{"formula": "non-crystalline InGaZnO4 formed by cooling at 270 kelvin per picosecond", "case": "O atom (bonded to 2 In and 1 Ga; 2.55 Å from the defect) at an O vacancy holding one H (charge +1; as H on metal; the missing O was bonded to 2 In and 2 Ga; nearest metals Ga at 1.9 Å, In at 2.2 Å, Ga at 2.6 Å, In at 2.8 Å and In at 3.5 Å)", "xc": "DFT-r2SCAN", "remark": "not checked against measurements; a learned potential made the glass; without the cell's charged background, about 0.2 eV higher per unit of positive charge; with the core hole its sign may differ", "O 1s binding energy shift without final-state effects, relative to the O average in the defect-free film [eV]": -0.24, "initial-state oxygen 1s core-electron binding energy minus that of the same atom without the defect [eV]": -0.20}